Computed values

DFT-r2SCAN gives 4H-SiC (P63mc) with a substitutional Pb concentration of 3.0×10²¹/cm³ (6.25% of Si lattice sites) (periodic array of neutral dopants, site beside 4 C (hexagonal), at the undoped r2SCAN lattice, site symmetry 3m, no spin-orbit coupling) (remark: not checked against measurements; another form is close in energy, and other methods may prefer it; the valence band edge is ill-defined) a doping-induced shift of the lowest sublevel of the split valence band edge of -0.358 eV, a spectral weight (SW) of the lowest of the levels split from the top of the valence band of 42 %, a change in energy with doping of the next-to-lowest level arising from valence band edge splitting of 0.315 eV and a share of the valence-band-edge spectral weight in the second-lowest split level of 49 %.
LAK on r2SCAN geometries gives an H on metal at an O vacancy holding two H (charge 0) in a-In-Zn-O (cation ratio In:Zn = 5:1) (remark: such values missed their lab check, which had only other elements; a learned potential made the glass; some sites aren't minima in HSE06; some sites include a lasting rearrangement of the glass) a mean abs(C_Q) of ²H over 5 sites coordinated by 1 In and 1 Zn of 0.048 MHz.
DFT-r2SCAN gives a Zn atom (bonded to 5 O; 3.99 Å from the defect) at an O vacancy holding one H (charge +1; as H on metal; the missing O was bonded to 2 In and 2 Zn; nearest metals Zn at 1.8 Å, In at 2.2 Å, In at 2.2 Å, Zn at 2.9 Å and Zn at 3.5 Å) in amorphous mixed oxide of indium, gallium and zinc in the atomic proportions 5:1:3 (remark: such values missed their lab check; a learned potential made the glass) a ⁶⁷Zn quadrupole coupling constant (C_Q) of -15.7 MHz and an EFG asymmetry parameter η of 0.56.
PBEsol ΔSCF on r2SCAN geometries predicts that B on C's site next to Si on C's site in 4H-SiC [P63mc] (4H polytype, charge -1, on the C site with 4 Si at 1.89 Å, atom: C with 4 Si at 1.85 to 1.89 Å, 3.1 Å from the defect) (remark: such values missed their lab check) has a ΔEB(C 1s) relative to the same site in the perfect lattice of -0.54 eV and a C 1s XPS chemical shift vs. the mean of all carbon sites in the defect-free crystal of -0.51 eV.
B3LYP-D4/C-PCM predicts that the transition state for hydrolysis of the Ta-O bond of the TaO(OH)2-OTaO(OH)2 cluster model of Ta2O5 in water (3 further explicit waters, in pure water, hydrolysis; at this point: Ta-O breaks and H transfer) has a Ta–O distance to the leaving group of 2.776 angstrom and an absolute value of the imaginary frequency of 59 cm⁻¹.
DFT-r2SCAN gives a free-standing 3 nm thick (010) film of NiSi [Pnma] (18 atomic layers, with 3.5 N atoms/nm² adsorbed in an ordered layer on the top face) a N(EF) per atom of the conductor of 0.252 states/(eV atom).
PBE0-D3(BJ)/SMD//B3LYP-D4 predicts that the oxidation of the Si–Ge bond in the SiGe cluster model SiH2(GeH3)-GeH3 by H2O2 in aqueous solution (no further explicit waters, etchant at 1 mol/L, one-step oxidation) (remark: this method missed its lab check; the change with temperature is unreliable; another saddle is lower in this method; ωB97M-V's barriers for Ge and SiGe are far above those from measured etch rates) has a log10 of the per-bond transition state theory rate in s⁻¹ at 80 °C in 1 M etchant of -13.2.
DFT-r2SCAN gives a vanadium interstitial defect in Al1 N2 Ti1 [I4_1/amd] (an ordered alloy) (remark: not checked against measurements; a lower, disordered structure isn't counted; it pushes an atom of Al off its site) a heat of solution of V from bulk vanadium of 8.43 eV.